Computed values

According to DD-RSH-CAM, the Pd$_{\mathrm{Al}}$ defect in ordered AlSb$_{0.125}$As$_{0.875}$ in F$\bar{4}$3m (ordered alloy, 16e Wyckoff site, mixed As3Sb1 coordination shell, average bond length 2.49 Å) (remark: less sure for a partly filled d or f shell; a charge may not be stable; a lower state may be missing) has a charge-state transition level (-1/-2) referenced to the VBM of 1.61 eV and a charge-state transition level (-1/-2) under the CBM of 0.17 eV. According to LAK on r²SCAN geometries, an O atom (bonded to 2 In and 1 Zn at 1.95 to 2.09 Å) in indium zinc oxide (amorphous, 1 In per 1 Zn) (defect-free quenched configuration #7) (remark: such values missed their lab check; a learned potential made the glass) has a nuclear quadrupole coupling constant C_Q of ¹⁷O of 3.89 MHz. At the rev-vdW-DF2 level, bond scission in SiBr$_2$N(CH$_3$)$_2$* yielding SiBrN(CH$_3$)$_2$* + Br* on Si-terminated HfSi(210) (axes chosen so that b < c < a) (remark: this method missed its lab check; a bond is so stretched that an adsorbate may be little more than its pieces; no saddle was found on the path) shows an activation energy along the proposed path, from the adsorbed reactant of 0.01 eV. At the transition-state theory on r²SCAN+rVV10 level, the reaction O-H* + SiI4 → O-SiI3* + HI (first ligand exchange) on amorphous SiO2 with 4.1 OH per nm² (1.45 nm² cell) (remark: this method missed its lab check on barriers; one patch of a glass that a learned potential made) shows a common logarithm of the reaction rate in s⁻¹ per open site under 1 Torr of reactant gas at 100 °C of -6.9, a common logarithm of the reaction rate in s⁻¹ per open site under 1 Torr of reactant gas at 200 °C of -5.6, a common logarithm of the reaction rate in s⁻¹ per open site under 1 Torr of reactant gas at 300 °C of -4.8, a common logarithm of the reaction rate in s⁻¹ per open site under 1 Torr of reactant gas at 400 °C of -4.1, a log10(k/s⁻¹) from the adsorbed state at 100 °C of -3.9 and a log10(k/s⁻¹) from the adsorbed state at 200 °C of -0.6. According to r²SCAN+rVV10, polar orthorhombic (Pca21) ZrO2 with Mg on 6.25% of the cation sites and W on 6.25% of the cation sites (stress-free, one quasi-random Zr28Mg2W2O64 cell) (remark: not checked against measurements) has a B$_H$ of 191 GPa and a G$_{VRH}$ of 100 GPa. At the hybrid DFT (HSE06) level, the Sc$_{\mathrm{Hf}}$-V$_{\mathrm{O}}$ complex in baddeleyite-type hafnium oxide (ground-state configuration in each charge state) (remark: not checked against measurements) shows a relaxation volume (charge state +1, electron reservoir at the VBM) of -0.9 Å^3, a relaxation volume in charge state +1 with the Fermi level at the conduction band minimum of -0.8 Å^3, a biaxial strain coefficient of the formation energy ((001) plane, tensile strain positive) in charge state +1, Fermi energy at the valence-band maximum of 28 meV/% and a strain coefficient of the formation energy for uniaxial stress along [100], tension positive, charge state q = +1, E$_F$ = VBM of 19 meV/%. At the LAK on r²SCAN geometries level, an O atom (bonded to 2 In and 2 Zn; 3.97 Å from the defect) at an O vacancy (charge +2; the missing O was bonded to 3 In and 1 Zn; nearest metals Zn at 2.1 Å, In at 2.5 Å, In at 2.6 Å, In at 2.8 Å and Zn at 3.1 Å) in amorphous In-Ga-Zn oxide (In:Ga:Zn = 5:1:3) (remark: such values missed their lab check; a learned potential made the glass; includes a lasting rearrangement of the glass) shows a nuclear quadrupole coupling constant C_Q of ¹⁷O of -1.32 MHz. At the ωB97M-V//ωB97X-D3(BJ) level, the gas-phase oxidative addition RhCp(CO) + SiHCl3 → RhH(SiCl3)Cp(CO) (remark: this method missed its lab check on transition metals' reaction enthalpies) shows a ΔH of reaction at 298 K of -233.5 kJ/mol, a reaction free energy ΔG at 100 °C and 1 bar of -164.1 kJ/mol, a reaction free energy ΔG at 200 °C and 1 bar of -144.7 kJ/mol, a reaction free energy ΔG at 300 °C and 1 bar of -125.3 kJ/mol and a reaction free energy ΔG at 400 °C and 1 bar of -106.0 kJ/mol.